{"compound": "C6H10N20O6", "space_group": "P-1", "method": "r2SCAN+rVV10", "density of states effective mass for electrons [m₀]": 12, "effective density of states at the conduction band edge at 300 K [cm^-3]": 1.1e+21, "energy difference between the first and second conduction bands [eV]": 0.06, "hole eff. mass [m₀]": 11, "m*_DOS,h [m₀]": 9.1, "effective density of states at the valence band edge at 300 K [cm^-3]": 6.8e+20}
{"compound": "HgThV2O8", "space_group": "I-4m2", "method": "DFT (r2SCAN)", "density of states effective mass for electrons [m₀]": 1.5, "effective density of states at the conduction band edge at 300 K [cm^-3]": 4.8e+19, "energy difference between the first and second conduction bands [eV]": 0.50, "hole eff. mass [m₀]": 8.0, "m*_DOS,h [m₀]": 14, "effective density of states at the valence band edge at 300 K [cm^-3]": 1.4e+21}
{"compound": "LiCaMoO4Cl", "space_group": "P2_1/m", "method": "DFT (r2SCAN)", "density of states effective mass for electrons [m₀]": 6.5, "effective density of states at the conduction band edge at 300 K [cm^-3]": 4.2e+20, "energy difference between the first and second conduction bands [eV]": 0.08, "hole eff. mass [m₀]": 12, "m*_DOS,h [m₀]": 9.8, "effective density of states at the valence band edge at 300 K [cm^-3]": 7.7e+20}
{"compound": "Bi2TeSe2", "space_group": "R3m", "method": "r2SCAN+rVV10", "density of states effective mass for electrons [m₀]": 0.19, "effective density of states at the conduction band edge at 300 K [cm^-3]": 2.1e+18, "energy difference between the first and second conduction bands [eV]": 0.83, "hole eff. mass [m₀]": 0.37, "m*_DOS,h [m₀]": 0.37, "effective density of states at the valence band edge at 300 K [cm^-3]": 5.7e+18}
{"compound": "Tb2Hf2O5S2", "space_group": "I4/mmm", "method": "DFT (r2SCAN)", "density of states effective mass for electrons [m₀]": 0.98, "effective density of states at the conduction band edge at 300 K [cm^-3]": 2.4e+19, "energy difference between the first and second conduction bands [eV]": 0.18, "hole eff. mass [m₀]": 0.77, "m*_DOS,h [m₀]": 2.5, "effective density of states at the valence band edge at 300 K [cm^-3]": 9.9e+19}
{"compound": "Li2Sc2USe6", "space_group": "C2/m", "method": "DFT (r2SCAN)", "density of states effective mass for electrons [m₀]": 6.8, "effective density of states at the conduction band edge at 300 K [cm^-3]": 4.5e+20, "splitting between the lowest CB and the next like-spin CB [eV]": 0.16, "hole eff. mass [m₀]": 18, "m*_DOS,h [m₀]": 14, "effective density of states at the valence band edge at 300 K [cm^-3]": 1.3e+21}
{"compound": "Cs3TlCa2Br9", "space_group": "P-3m1", "method": "r2SCAN+rVV10", "density of states effective mass for electrons [m₀]": 3.3, "effective density of states at the conduction band edge at 300 K [cm^-3]": 1.5e+20, "splitting between the lowest CB and the next like-spin CB [eV]": 3.80, "hole eff. mass [m₀]": 5.4, "m*_DOS,h [m₀]": 6.3, "effective density of states at the valence band edge at 300 K [cm^-3]": 4e+20}
{"compound": "RbNaMgP2O7", "space_group": "Cmc2_1", "method": "DFT (r2SCAN)", "density of states effective mass for electrons [m₀]": 0.56, "effective density of states at the conduction band edge at 300 K [cm^-3]": 1.1e+19, "energy difference between the first and second conduction bands [eV]": 1.40, "hole eff. mass [m₀]": 4.0, "m*_DOS,h [m₀]": 11, "effective density of states at the valence band edge at 300 K [cm^-3]": 9.6e+20}
{"compound": "Ce2BiCuS5", "space_group": "Pnma", "method": "DFT (r2SCAN)", "density of states effective mass for electrons [m₀]": 5.0, "effective density of states at the conduction band edge at 300 K [cm^-3]": 2.8e+20, "splitting between the lowest CB and the next like-spin CB [eV]": 0.00, "energy offset to the CBM of the other spin channel [eV]": 0.23, "hole eff. mass [m₀]": 13, "m*_DOS,h [m₀]": 5.1}
{"compound": "CaAl2S4", "space_group": "Cccm", "method": "DFT (r2SCAN)", "density of states effective mass for electrons [m₀]": 1.0, "effective density of states at the conduction band edge at 300 K [cm^-3]": 2.5e+19, "energy difference between the first and second conduction bands [eV]": 0.36, "hole eff. mass [m₀]": 0.91, "m*_DOS,h [m₀]": 2.2, "effective density of states at the valence band edge at 300 K [cm^-3]": 8.4e+19}
{"compound": "AgCuSc2O4", "space_group": "P-6m2", "method": "DFT (r2SCAN)", "density of states effective mass for electrons [m₀]": 1.2, "effective density of states at the conduction band edge at 300 K [cm^-3]": 3.3e+19, "energy difference between the first and second conduction bands [eV]": 1.38, "hole eff. mass [m₀]": 3.8, "m*_DOS,h [m₀]": 9.6, "effective density of states at the valence band edge at 300 K [cm^-3]": 7.5e+20}
{"compound": "lutetium digermanate (Lu2Ge2O7)", "space_group": "C2/m", "method": "DFT (r2SCAN)", "density of states effective mass for electrons [m₀]": 0.41, "effective density of states at the conduction band edge at 300 K [cm^-3]": 6.7e+18, "energy difference between the first and second conduction bands [eV]": 2.14, "hole eff. mass [m₀]": 4.0, "m*_DOS,h [m₀]": 7.8, "effective density of states at the valence band edge at 300 K [cm^-3]": 5.5e+20}
{"compound": "Fr2KGdBr6", "space_group": "Fm-3m", "method": "r2SCAN+rVV10", "density of states effective mass for electrons [m₀]": 24, "effective density of states at the conduction band edge at 300 K [cm^-3]": 2.9e+21, "splitting between the lowest CB and the next like-spin CB [eV]": 0.05, "energy offset to the CBM of the other spin channel [eV]": 0.92, "hole eff. mass [m₀]": 2.4, "m*_DOS,h [m₀]": 8.2}
{"compound": "C6H8Cl2N2Pt", "space_group": "P2/c", "method": "r2SCAN+rVV10", "density of states effective mass for electrons [m₀]": 2.4, "effective density of states at the conduction band edge at 300 K [cm^-3]": 9.4e+19, "energy difference between the first and second conduction bands [eV]": 0.34, "hole eff. mass [m₀]": 0.69, "m*_DOS,h [m₀]": 3.4, "effective density of states at the valence band edge at 300 K [cm^-3]": 1.6e+20}
{"compound": "SrCaU2O8", "space_group": "R-3m", "method": "DFT (r2SCAN)", "density of states effective mass for electrons [m₀]": 14, "effective density of states at the conduction band edge at 300 K [cm^-3]": 1.3e+21, "energy difference between the first and second conduction bands [eV]": 0.00, "hole eff. mass [m₀]": 2.1, "m*_DOS,h [m₀]": 6.9, "effective density of states at the valence band edge at 300 K [cm^-3]": 4.6e+20}
{"compound": "cesium hexabromotantalate(V) (CsTaBr6)", "space_group": "F-43m", "method": "r2SCAN+rVV10", "density of states effective mass for electrons [m₀]": 4.9, "effective density of states at the conduction band edge at 300 K [cm^-3]": 2.8e+20, "energy difference between the first and second conduction bands [eV]": 0.00, "hole eff. mass [m₀]": 1.8, "m*_DOS,h [m₀]": 7.3, "effective density of states at the valence band edge at 300 K [cm^-3]": 4.9e+20}
{"compound": "SrCa2RhO6", "space_group": "P21/c", "method": "DFT (r2SCAN)", "density of states effective mass for electrons [m₀]": 6.9, "effective density of states at the conduction band edge at 300 K [cm^-3]": 4.5e+20, "splitting between the lowest CB and the next like-spin CB [eV]": 0.00, "hole eff. mass [m₀]": 17, "m*_DOS,h [m₀]": 16, "effective density of states at the valence band edge at 300 K [cm^-3]": 1.7e+21}
{"compound": "LaInGeS4", "space_group": "P21", "method": "r2SCAN+rVV10", "density of states effective mass for electrons [m₀]": 1.4, "effective density of states at the conduction band edge at 300 K [cm^-3]": 4.1e+19, "energy difference between the first and second conduction bands [eV]": 0.35, "hole eff. mass [m₀]": 0.80, "m*_DOS,h [m₀]": 1.4, "effective density of states at the valence band edge at 300 K [cm^-3]": 4.2e+19}
{"compound": "CdGa2Te2Se2", "space_group": "C2", "method": "r2SCAN+rVV10", "density of states effective mass for electrons [m₀]": 0.25, "effective density of states at the conduction band edge at 300 K [cm^-3]": 3.2e+18, "energy difference between the first and second conduction bands [eV]": 0.71, "hole eff. mass [m₀]": 0.40, "m*_DOS,h [m₀]": 0.64, "effective density of states at the valence band edge at 300 K [cm^-3]": 1.3e+19}
{"compound": "C20H10O4", "space_group": "P-1", "method": "r2SCAN+rVV10", "density of states effective mass for electrons [m₀]": 5.9, "effective density of states at the conduction band edge at 300 K [cm^-3]": 3.6e+20, "energy difference between the first and second conduction bands [eV]": 0.01, "hole eff. mass [m₀]": 6.4, "m*_DOS,h [m₀]": 5.7, "effective density of states at the valence band edge at 300 K [cm^-3]": 3.4e+20}
{"compound": "NaCaFeH6", "space_group": "F-43m", "method": "DFT (r2SCAN)", "density of states effective mass for electrons [m₀]": 4.8, "effective density of states at the conduction band edge at 300 K [cm^-3]": 2.6e+20, "splitting between the lowest CB and the next like-spin CB [eV]": 1.27, "m*_DOS,h [m₀]": 45, "effective density of states at the valence band edge at 300 K [cm^-3]": 7.6e+21, "VB1–VB2 splitting in the spin channel of the VBM [eV]": 0.00}
{"compound": "Tb2Te4O11", "space_group": "C2/c", "method": "DFT (r2SCAN)", "density of states effective mass for electrons [m₀]": 4.1, "effective density of states at the conduction band edge at 300 K [cm^-3]": 2e+20, "energy difference between the first and second conduction bands [eV]": 0.00, "hole eff. mass [m₀]": 2.3, "m*_DOS,h [m₀]": 2.5, "effective density of states at the valence band edge at 300 K [cm^-3]": 1e+20}
{"compound": "Mg30CrVO32", "space_group": "P4/mmm", "method": "r2SCAN+U", "density of states effective mass for electrons [m₀]": 7.5, "effective density of states at the conduction band edge at 300 K [cm^-3]": 5.1e+20, "splitting between the lowest CB and the next like-spin CB [eV]": 0.21, "energy offset to the CBM of the other spin channel [eV]": 0.21, "hole eff. mass [m₀]": 35, "m*_DOS,h [m₀]": 8.2}
{"compound": "Li2Sc2TiS6", "space_group": "C2/m", "method": "DFT (r2SCAN)", "density of states effective mass for electrons [m₀]": 2.4, "effective density of states at the conduction band edge at 300 K [cm^-3]": 9.2e+19, "energy difference between the first and second conduction bands [eV]": 0.11, "hole eff. mass [m₀]": 0.57, "m*_DOS,h [m₀]": 1.0, "effective density of states at the valence band edge at 300 K [cm^-3]": 2.5e+19}
{"compound": "CsNdP4O12", "space_group": "P21", "method": "DFT (r2SCAN)", "density of states effective mass for electrons [m₀]": 0.56, "effective density of states at the conduction band edge at 300 K [cm^-3]": 1.1e+19, "energy difference between the first and second conduction bands [eV]": 0.65, "hole eff. mass [m₀]": 19, "m*_DOS,h [m₀]": 22, "effective density of states at the valence band edge at 300 K [cm^-3]": 2.6e+21}
{"compound": "Mn2(SO3)(OH)2", "space_group": "Pnma", "method": "r2SCAN+U", "density of states effective mass for electrons [m₀]": 2.8, "effective density of states at the conduction band edge at 300 K [cm^-3]": 1.1e+20, "splitting between the lowest CB and the next like-spin CB [eV]": 0.04, "hole eff. mass [m₀]": 12, "m*_DOS,h [m₀]": 10, "effective density of states at the valence band edge at 300 K [cm^-3]": 8.4e+20}
{"compound": "Y2MoO3(SeO3)3", "space_group": "P-1", "method": "DFT (r2SCAN)", "density of states effective mass for electrons [m₀]": 9.6, "effective density of states at the conduction band edge at 300 K [cm^-3]": 7.4e+20, "energy difference between the first and second conduction bands [eV]": 0.03, "hole eff. mass [m₀]": 5.8, "m*_DOS,h [m₀]": 6.2, "effective density of states at the valence band edge at 300 K [cm^-3]": 3.9e+20}
{"compound": "Tl3Mn2PaS6", "space_group": "C2/m", "method": "DFT (r2SCAN)", "density of states effective mass for electrons [m₀]": 1.8, "effective density of states at the conduction band edge at 300 K [cm^-3]": 6.3e+19, "splitting between the lowest CB and the next like-spin CB [eV]": 0.13, "hole eff. mass [m₀]": 1.6, "m*_DOS,h [m₀]": 3.5, "effective density of states at the valence band edge at 300 K [cm^-3]": 1.6e+20}
{"compound": "Cs3AuS2", "space_group": "R-3c", "method": "r2SCAN+rVV10", "density of states effective mass for electrons [m₀]": 0.61, "effective density of states at the conduction band edge at 300 K [cm^-3]": 1.2e+19, "energy difference between the first and second conduction bands [eV]": 0.63, "hole eff. mass [m₀]": 2.6, "m*_DOS,h [m₀]": 3.7, "effective density of states at the valence band edge at 300 K [cm^-3]": 1.8e+20}
{"compound": "Na2AlF5", "space_group": "Cmcm", "method": "DFT (r2SCAN)", "density of states effective mass for electrons [m₀]": 0.62, "effective density of states at the conduction band edge at 300 K [cm^-3]": 1.2e+19, "energy difference between the first and second conduction bands [eV]": 1.15, "hole eff. mass [m₀]": 12, "m*_DOS,h [m₀]": 13, "effective density of states at the valence band edge at 300 K [cm^-3]": 1.1e+21}
{"compound": "NaNd(SO4)2", "space_group": "P-1", "method": "DFT (r2SCAN)", "density of states effective mass for electrons [m₀]": 2.2, "effective density of states at the conduction band edge at 300 K [cm^-3]": 8.4e+19, "energy difference between the first and second conduction bands [eV]": 0.10, "hole eff. mass [m₀]": 8.1, "m*_DOS,h [m₀]": 8.1, "effective density of states at the valence band edge at 300 K [cm^-3]": 5.7e+20}
{"compound": "Sr2MgUO6", "space_group": "P2_1/c", "method": "DFT (r2SCAN)", "density of states effective mass for electrons [m₀]": 43, "effective density of states at the conduction band edge at 300 K [cm^-3]": 7.2e+21, "energy difference between the first and second conduction bands [eV]": 0.00, "hole eff. mass [m₀]": 5.9, "m*_DOS,h [m₀]": 12, "effective density of states at the valence band edge at 300 K [cm^-3]": 9.9e+20}